Calculated properties

Σ27(552) boundary in molybdenum / r²SCAN (VASP, on a learned potential's structure, cutoff ev: 450, mesh ang: 45, semicore: True) / γ_GB: 2.273 J/m²